DFT results

r2SCAN meta-GGA gives a neutral Ni vacancy in TiFeNiAl (F-43m) (32-atom cell) an average DOS within approximately ±0.4 eV of the Fermi level of 0.493 states/eV per atom, a spin polarization near E_F of 23.90 % and a total spin magnetic moment of the cell of 4.107 Bohr magnetons.
HSE06+D3 predicts that CaMgP2Se6 (R3) has a theoretical band gap of 3.16 eV.
r2SCAN meta-GGA gives a neutral scandium vacancy in CoPSc (Pnma) (24-site supercell) an average DOS within approximately ±0.4 eV of the Fermi level of 0.676 states/eV per atom.
HSEsol predicts that the (110) surface of β-PbO2 (P42/mnm) (10.6 Å film) has a CBM depth below vacuum of 7.45 eV.